First-principles data

With HSE06 ΔSCF on r2SCAN geometries, we obtain for an In atom (with a share of the trapped electrons; neighbours O at 2.21, 2.26 and 2.31 Å; nearest metal Zn at 2.75 Å; 1.64 Å from the defect) at an O vacancy holding one H (charge -1; as H on metal; the missing O was bonded to 1 In, 1 Ga and 1 Zn; nearest metals In at 1.6 Å, Zn at 1.9 Å, Ga at 2.1 Å, Ga at 3.1 Å and Ga at 3.3 Å) in amorphous 1:2:1 indium-gallium-zinc oxide (remark: not checked against measurements; a learned potential made the glass; it may ionize in a larger cell; metals trap two of the electrons, and in HSE06 such forms are almost never as stable as charge +1; includes a lasting rearrangement of the glass; without the cell's charged background, about 0.2 eV higher per unit of positive charge) an In 3d core-level binding energy shift relative to the In average in the defect-free film of -0.67 eV.

With LAK ΔSCF on r2SCAN geometries, we obtain for an In atom (neighbours O at 2.04, 2.15, 2.17, 2.19, 2.22 and 2.35 Å; nearest metal Ga at 2.99 Å) in amorphous 1:4:1 indium-gallium-zinc oxide (no defects, quench #6) (remark: not checked against measurements; a learned potential made the glass) an In 3d core-level binding energy shift relative to the In average in the defect-free film of -0.34 eV.

With HSE06 ΔSCF, we obtain for an In atom (bonded to 5 O at 2.15 to 2.32 Å and 1 N at 2.27 Å; bonded to the added N; 1.1 Å into the amorphous InGaZnO4 from the interface) at an O vacancy with added N (charge +1; 0.1 Å into the amorphous InGaZnO4 from the interface) in a stack of amorphous Al2O3 on amorphous InGaZnO4 (remark: atoms' shifts narrowly missed their lab check; one small model of the interface; includes a wider rearrangement of the stack) an In 3d binding energy shift relative to the average inside the defect-free amorphous InGaZnO4 of 0.03 eV.

Calculations on an In atom (neighbours O at 2.06, 2.09, 2.14, 2.16 and 2.40 Å; nearest metal Zn at 3.26 Å; 3.02 Å from the defect) at interstitial H (charge +1; as a hydroxyl; nearest metals Zn at 2.6 Å, In at 2.7 Å, In at 3.0 Å, In at 3.0 Å and In at 3.0 Å) in amorphous 2:1:1 indium-gallium-zinc oxide with r2SCAN ΔSCF (remark: not checked against measurements; a learned potential made the glass; includes a lasting rearrangement of the glass; without the cell's charged background, about 0.2 eV higher per unit of positive charge) yield an In 3d core-level binding energy shift relative to the In average in the defect-free film of 0.07 eV.

With PBEsol ΔSCF on HSE06 geometries, we obtain for an In atom (bonded to 5 O at 2.00 to 2.28 Å; 3.6 Å from the defect's centre; 2.9 Å into the amorphous In3GaZn2O8 from the interface) at N on O's site with added H (charge +5; spin moment 1 μB; 1.8 Å into the amorphous In3GaZn2O8 from the interface) in a stack of amorphous HfO2 film on amorphous In3GaZn2O8 (remark: atoms' shifts narrowly missed their lab check; one small model of the interface; the mean of any spin-split line; includes a wider rearrangement of the stack; atoms move off their sites) an In 3d binding energy shift relative to the average inside the defect-free amorphous In3GaZn2O8 of 0.54 eV.

With HSE06 ΔSCF on r2SCAN geometries, we obtain for an In atom (with a share of the trapped electrons; neighbours O at 2.10, 2.17 and 2.23 Å; nearest metal Zn at 2.71 Å; 3.84 Å from the defect) at interstitial H (charge -1; as a hydroxyl; nearest metals Zn at 2.4 Å, Zn at 2.4 Å, Zn at 2.5 Å, In at 2.5 Å and In at 3.1 Å) in amorphous oxide of In and Zn in the atomic ratio 5:1 (remark: not checked against measurements; a learned potential made the glass; metals trap two of the electrons, and in HSE06 such forms are almost never as stable as charge +1; includes a lasting rearrangement of the glass; without the cell's charged background, about 0.2 eV higher per unit of positive charge) an In 3d core-level binding energy shift relative to the In average in the defect-free film of -0.09 eV.

With HSE06 ΔSCF on r2SCAN geometries, we obtain for an In atom (neighbours O at 2.07, 2.08, 2.11, 2.22, 2.32 and 2.39 Å; nearest metal Ga at 2.98 Å) in amorphous 1:1:2 indium-gallium-zinc oxide (no defects, quench #7) (remark: not checked against measurements; a learned potential made the glass) an In 3d core-level binding energy shift relative to the In average in the defect-free film of -0.29 eV.

With r2SCAN ΔSCF, we obtain for an oxygen–nitrogen defect pair (O_P–N_P) in ZB indium(III) phosphide (charge +1, atom: In with 1 N at 2.19 Å and 2 P at 2.54 Å, 2.2 Å from the defect) (remark: such values missed their lab check, which had only other elements; one k-point can split like atoms by about 0.3 eV) an In 3d binding energy shift with respect to the pristine bulk of 0.93 eV, an initial-state In 3d binding-energy shift with respect to the pristine crystal of 0.84 eV and a final-state contribution to the In 3d core-level shift relative to the perfect crystal of 0.09 eV.

With HSE06 ΔSCF, we obtain for an In atom (bonded to 5 O at 2.07 to 2.18 Å; 2.6 Å from the defect's centre; 2.4 Å into the amorphous In2O3 from the interface) at an O vacancy (charge +2; at the interface) in a stack of amorphous HfO2 film on amorphous In2O3 (remark: atoms' shifts narrowly missed their lab check; one small model of the interface; includes a wider rearrangement of the stack) an In 3d chemical shift relative to the same atom in the absence of the defect of 0.44 eV.

Calculations on an In atom (neighbours O at 2.01, 2.02, 2.12, 2.33 and 2.43 Å; nearest metal In at 3.14 Å; 3.89 Å from the defect) at interstitial H (charge +1; as a hydroxyl; nearest metals Ga at 2.3 Å, Ga at 2.6 Å, In at 2.8 Å, Zn at 2.9 Å and In at 3.0 Å) in amorphous phase of InGaZnO4 (3 K/ps quench) with HSE06 ΔSCF on r2SCAN geometries (remark: not checked against measurements; a learned potential made the glass; includes a lasting rearrangement of the glass; without the cell's charged background, about 0.2 eV higher per unit of positive charge) yield an In 3d core-level binding energy shift relative to the In average in the defect-free film of -0.06 eV.

With r2SCAN ΔSCF on HSE06 geometries, we obtain for an In atom (bonded to 4 O at 2.14 to 2.44 Å and 1 Ga at 2.71 Å; 1.9 Å from the defect's centre; 0.3 Å into the amorphous In3GaZn2O8 from the interface) at an O vacancy (charge 0; 1.1 Å into the amorphous In3GaZn2O8 from the interface) in a stack of amorphous Al2O3 film on amorphous In3GaZn2O8 (remark: atoms' shifts narrowly missed their lab check; one small model of the interface; includes a wider rearrangement of the stack; atoms move off their sites) an In 3d chemical shift relative to the same atom in the absence of the defect of -0.37 eV.

Calculations on an In atom (with a share of the trapped electrons; neighbours O at 2.07, 2.11, 2.21 and 2.64 Å; nearest metal In at 2.74 Å; 3.52 Å from the defect) at interstitial H (charge -1; as a hydroxyl; nearest metals Zn at 2.4 Å, Zn at 2.5 Å, Ga at 2.5 Å, In at 2.8 Å and Ga at 3.0 Å) in amorphous 2:1:3 indium-gallium-zinc oxide with LAK ΔSCF on r2SCAN geometries (remark: not checked against measurements; a learned potential made the glass; metals trap two of the electrons, and in HSE06 such forms are almost never as stable as charge +1; includes a lasting rearrangement of the glass; without the cell's charged background, about 0.2 eV higher per unit of positive charge) yield an In 3d core-level binding energy shift relative to the In average in the defect-free film of -0.16 eV.

With HSE06 ΔSCF on r2SCAN geometries, we obtain for an In atom (neighbours O at 2.11, 2.11, 2.16, 2.20, 2.31 and 2.55 Å; nearest metal Zn at 3.01 Å) in amorphous oxide of In and Zn in the atomic ratio 1:3 (no defects, quench #7) (remark: not checked against measurements; a learned potential made the glass) an In 3d core-level binding energy shift relative to the In average in the defect-free film of 0.44 eV.

With HSE06 ΔSCF, we obtain for an In atom (bonded to 6 O at 2.12 to 2.23 Å; 1.2 Å from the defect's centre; 2.2 Å into the amorphous InGa3Zn2O8 from the interface) at a Ga vacancy with added 3 H (charge +3; spin moment 1 μB; 2.4 Å into the amorphous InGa3Zn2O8 from the interface) in a stack of amorphous HfO2 film on amorphous InGa3Zn2O8 (remark: atoms' shifts narrowly missed their lab check; one small model of the interface; the mean of any spin-split line; includes a wider rearrangement of the stack; an unsure alignment; atoms move off their sites) an In 3d chemical shift relative to the same atom in the absence of the defect of 0.84 eV.

Calculations on an In atom (with a share of the trapped electrons; neighbours O at 2.16, 2.20, 2.24, 2.32 and 2.55 Å; nearest metal In at 2.94 Å; 1.67 Å from the defect) at an O vacancy with one H 2.4 Å away (charge -1; as H on metal; the missing O was bonded to 1 In, 1 Ga and 2 Zn; the metals nearest to the vacant site are In at 1.7 Å, In at 1.9 Å, Ga at 2.5 Å, In at 2.5 Å and In at 3.4 Å) in amorphous In-Ga-Zn oxide (In:Ga:Zn = 3:2:1) with HSE06 ΔSCF on r2SCAN geometries (remark: not checked against measurements; a learned potential made the glass; it may ionize in a larger cell; metals trap two of the electrons, and in HSE06 such forms are almost never as stable as charge +1; without the cell's charged background, about 0.2 eV higher per unit of positive charge) yield an In 3d core-level binding energy shift relative to the In average in the defect-free film of -0.20 eV.

With PBEsol ΔSCF on r2SCAN geometries, we obtain for an indium–silver defect pair (In_Zn–Ag_Zn) in wurtzite zinc(II) oxide (charge 0, atom: In with 4 O at 2.03 to 2.07 Å, part of the defect) (remark: such values missed their lab check, which had only other elements) a ΔE_B(In 3d) relative to In_Zn (q = +1) of -0.50 eV.

With HSE06 ΔSCF on r2SCAN geometries, we obtain for a metal with a share of the trapped electrons at an O vacancy holding one H (charge -1; with two electrons trapped on metals) in amorphous oxide of In and Ga in the atomic ratio 3:1 (remark: not checked against measurements; a learned potential made the glass; without the cell's charged background, about 0.2 eV higher per unit of positive charge; most sites may ionize in a larger cell; some sites aren't minima in HSE06; some sites include a lasting rearrangement of the glass; most sites are probably less stable than at charge +1) a mean In 3d core-level binding-energy shift over the 3 sites bonded to 3 O (relative to the In mean in the defect-free film) of -0.41 eV, a mean In 3d core-level binding-energy shift over the 14 sites bonded to 4 O (relative to the In mean in the defect-free film) of -0.60 eV and a mean In 3d core-level binding-energy shift over the 6 sites bonded to 5 O (relative to the In mean in the defect-free film) of -0.49 eV.

With HSE06 ΔSCF on r2SCAN geometries, we obtain for an In atom (with a share of the trapped electrons; neighbours O at 2.12, 2.13, 2.15 and 2.36 Å; nearest metal In at 2.90 Å; 1.72 Å from the defect) at an O vacancy holding one H (charge -1; as H on metal; the missing O was bonded to 4 In; nearest metals In at 1.7 Å, In at 1.8 Å, In at 2.2 Å, In at 2.4 Å and Zn at 3.2 Å) in amorphous 5:1:3 indium-gallium-zinc oxide (remark: not checked against measurements; a learned potential made the glass; it may ionize in a larger cell; metals trap two of the electrons, and in HSE06 such forms are almost never as stable as charge +1; without the cell's charged background, about 0.2 eV higher per unit of positive charge) an In 3d core-level binding energy shift relative to the In average in the defect-free film of -0.42 eV.

Calculations on an In atom (neighbours O at 2.04, 2.15, 2.16 and 2.28 Å; H at 1.86 Å; nearest metal Ga at 3.23 Å; 1.86 Å from the defect) at an O vacancy holding two H (charge 0; as two H on metals; the missing O was bonded to 2 In, 1 Ga and 1 Zn; nearest metals In at 2.0 Å, In at 2.2 Å, Ga at 2.3 Å, Zn at 2.8 Å and Ga at 3.3 Å) in amorphous 3:1:2 indium-gallium-zinc oxide with LAK ΔSCF on r2SCAN geometries (remark: not checked against measurements; a learned potential made the glass; includes a lasting rearrangement of the glass) yield an In 3d core-level binding energy shift relative to the In average in the defect-free film of 0.12 eV.

With LAK ΔSCF on r2SCAN geometries, we obtain for an In atom (neighbours O at 2.18, 2.21, 2.23, 2.29 and 2.43 Å; H at 1.72 Å; nearest metal Ga at 3.04 Å; 1.72 Å from the defect) at interstitial H (charge -1; as H on metal; nearest metals In at 1.7 Å, In at 3.0 Å, Ga at 3.1 Å, Ga at 3.3 Å and Ga at 3.6 Å) in amorphous In-Ga-Zn oxide (In:Ga:Zn = 2:3:1) (remark: not checked against measurements; a learned potential made the glass; usually not the lowest form at this charge; without the cell's charged background, about 0.2 eV higher per unit of positive charge) an In 3d core-level binding energy shift relative to the In average in the defect-free film of -0.20 eV.

Calculations on an In atom (neighbours O at 2.06, 2.13, 2.13, 2.18, 2.22 and 2.30 Å; nearest metal In at 3.16 Å) in amorphous oxide of In and Ga in the atomic ratio 2:1 (no defects, quench #7) with HSE06 ΔSCF on r2SCAN geometries (remark: not checked against measurements; a learned potential made the glass) yield an In 3d core-level binding energy shift relative to the In average in the defect-free film of -0.29 eV.

With r2SCAN ΔSCF, we obtain for an In atom (neighbours O at 2.08, 2.10, 2.11, 2.14 and 2.63 Å; H at 1.98 Å; nearest metal In at 3.31 Å; 1.98 Å from the defect) at an O vacancy holding two H (charge +2; as one H on metal and a hydroxyl; the missing O was bonded to 3 In and 1 Zn; nearest metals In at 2.1 Å, In at 2.1 Å, In at 2.6 Å, Zn at 2.9 Å and In at 3.2 Å) in amorphous oxide of In and Zn in the atomic ratio 2:1 (remark: not checked against measurements; a learned potential made the glass; without the cell's charged background, about 0.2 eV higher per unit of positive charge) an In 3d core-level binding energy shift relative to the In average in the defect-free film of -0.18 eV.

With LAK ΔSCF on r2SCAN geometries, we obtain for an In atom (neighbours O at 2.11, 2.15, 2.21 and 2.32 Å; H at 1.80 Å; nearest metal Zn at 3.01 Å; 1.8 Å from the defect) at an O vacancy holding two H (charge 0; as two H on metals; the missing O was bonded to 1 In and 3 Zn; nearest metals Zn at 1.9 Å, Zn at 2.0 Å, In at 2.1 Å, Zn at 2.7 Å and Zn at 2.9 Å) in amorphous oxide of In and Zn in the atomic ratio 1:2 (remark: not checked against measurements; a learned potential made the glass) an In 3d core-level binding energy shift relative to the In average in the defect-free film of 0.15 eV.

With r2SCAN ΔSCF, we obtain for an In atom (with a share of the trapped electrons; neighbours O at 2.09, 2.14 and 2.15 Å; nearest metal In at 2.89 Å; 2.1 Å from the defect) at an O vacancy holding one H (charge -1; as H on metal; the missing O was bonded to 4 In; nearest metals In at 2.1 Å, In at 2.1 Å, In at 2.5 Å, In at 2.6 Å and In at 2.8 Å) in amorphous 3:1:1 indium-gallium-zinc oxide (remark: not checked against measurements; a learned potential made the glass; it may ionize in a larger cell; metals trap two of the electrons, and in HSE06 such forms are almost never as stable as charge +1; without the cell's charged background, about 0.2 eV higher per unit of positive charge) an In 3d core-level binding energy shift relative to the In average in the defect-free film of -0.86 eV.

Calculations on an In atom (neighbours O at 2.16, 2.18, 2.19, 2.25, 2.29 and 2.46 Å; H at 2.11 Å; nearest metal In at 3.15 Å; 2.11 Å from the defect) at interstitial H (charge -1; as H on metal; nearest metals In at 2.1 Å, In at 2.2 Å, In at 2.4 Å, In at 2.5 Å and In at 3.2 Å) in amorphous form of In2O3 with HSE06 ΔSCF on r2SCAN geometries (remark: not checked against measurements; a learned potential made the glass; usually not the lowest form at this charge; includes a lasting rearrangement of the glass; without the cell's charged background, about 0.2 eV higher per unit of positive charge) yield an In 3d core-level binding energy shift relative to the In average in the defect-free film of 0.16 eV.

With r2SCAN ΔSCF on HSE06 geometries, we obtain for an In atom (bonded to 4 O at 2.02 to 2.19 Å and 1 N at 2.28 Å; bonded to the added N; 0.1 Å into the amorphous InGaZnO4 from the interface) at an O vacancy with added N (charge +1; 0.3 Å into the amorphous InGaZnO4 from the interface) in a stack of amorphous SiO2 film on amorphous InGaZnO4 (remark: atoms' shifts narrowly missed their lab check; one small model of the interface; includes a wider rearrangement of the stack) an In 3d chemical shift relative to the same atom in the absence of the defect of 0.13 eV.

Calculations on In on Ge's site next to Sb on Ge's site in diamond-cubic Ge [Fd-3m] (at the measured lattice, charge 0, atom: In with 3 Ge at 2.54 Å and 1 Sb at 2.74 Å, part of the defect) with PBEsol ΔSCF on r2SCAN geometries (remark: such values missed their lab check, which had only other elements; one k-point can split like atoms by about 0.3 eV) yield a ΔE_B(In 3d) relative to In_Ge (q = -1) of 0.40 eV.

Calculations on an In atom (neighbours O at 2.02, 2.06, 2.10, 2.16 and 2.28 Å; nearest metal Ga at 3.11 Å; 2.38 Å from the defect) at an O vacancy (charge +2; the missing O was bonded to 1 In and 2 Ga; nearest metals In at 2.4 Å, Ga at 2.5 Å, Ga at 2.6 Å, Ga at 2.8 Å and Ga at 3.2 Å) in amorphous oxide of In and Ga in the atomic ratio 1:2 with LAK ΔSCF on r2SCAN geometries (remark: not checked against measurements; a learned potential made the glass; includes a lasting rearrangement of the glass; without the cell's charged background, about 0.2 eV higher per unit of positive charge) yield an In 3d core-level binding energy shift relative to the In average in the defect-free film of -0.20 eV.

Calculations on an In atom (neighbours O at 2.09, 2.12, 2.14 and 2.22 Å; H at 1.79 Å; nearest metal Zn at 3.03 Å; 1.79 Å from the defect) at an O vacancy with one H 2.5 Å away (charge -1; as H on metal; the missing O was bonded to 2 In, 1 Ga and 1 Zn; the metals nearest to the vacant site are In at 1.8 Å, In at 1.9 Å, Ga at 2.3 Å, Zn at 2.5 Å and Zn at 3.7 Å) in amorphous 1:3:2 indium-gallium-zinc oxide with HSE06 ΔSCF on r2SCAN geometries (remark: not checked against measurements; a learned potential made the glass; metals trap two of the electrons, and in HSE06 such forms are almost never as stable as charge +1; without the cell's charged background, about 0.2 eV higher per unit of positive charge) yield an In 3d core-level binding energy shift relative to the In average in the defect-free film of -0.29 eV.

Calculations on an In atom (with a share of the trapped electrons; neighbours O at 2.14, 2.16 and 2.26 Å; nearest metal Zn at 2.56 Å; 3.63 Å from the defect) at interstitial H (charge -1; as a hydroxyl; nearest metals Zn at 2.3 Å, Zn at 2.4 Å, Ga at 2.6 Å, Zn at 2.6 Å and In at 3.0 Å) in amorphous 1:3:6 indium-gallium-zinc oxide with HSE06 ΔSCF on r2SCAN geometries (remark: not checked against measurements; a learned potential made the glass; metals trap two of the electrons, and in HSE06 such forms are almost never as stable as charge +1; includes a lasting rearrangement of the glass; without the cell's charged background, about 0.2 eV higher per unit of positive charge) yield an In 3d core-level binding energy shift relative to the In average in the defect-free film of -0.16 eV.

Calculations on the metal atom (of those within 4 Å) whose 1s level changes most at an O vacancy (charge +2) in amorphous oxide of In and Ga in the atomic ratio 1:5 with HSE06 ΔSCF on r2SCAN geometries (remark: not checked against measurements; a learned potential made the glass; without the cell's charged background, about 0.2 eV higher per unit of positive charge; some sites aren't minima in HSE06; most sites include a lasting rearrangement of the glass) yield a site-averaged In 3d CLS (6 In sites, site BE minus mean In BE in the defect-free film) of 0.44 eV, a lowest shift in In 3d core-electron binding energy (ΔCEBE) among 6 indium sites, measured from the indium mean in the defect-free film of 0.12 eV and an In 3d binding energy minus its mean over In atoms in the defect-free film, highest of 6 sites where the atom in question is In of 0.68 eV.

Calculations on an In atom (with a share of the trapped electrons; neighbours O at 2.13, 2.19, 2.21 and 2.24 Å; nearest metal In at 2.87 Å; 4.19 Å from the defect) at interstitial H (charge -1; as a hydroxyl; nearest metals In at 2.5 Å, In at 2.5 Å, Zn at 2.5 Å, In at 2.8 Å and In at 3.0 Å) in amorphous 4:1:1 indium-gallium-zinc oxide with HSE06 ΔSCF on r2SCAN geometries (remark: not checked against measurements; a learned potential made the glass; metals trap two of the electrons, and in HSE06 such forms are almost never as stable as charge +1; includes a lasting rearrangement of the glass; without the cell's charged background, about 0.2 eV higher per unit of positive charge) yield an In 3d core-level binding energy shift relative to the In average in the defect-free film of -0.08 eV.